Simulation summary

Compound  Symmetry  Functional  Remark  Energy of mixing from Na5CuAs2 and Na5LiAs2 in the R-3m structure [meV/atom]
CuLiNa10As4  No. 10  r2SCAN  doubtful: it includes the strain energy of another functional's geometry  1.879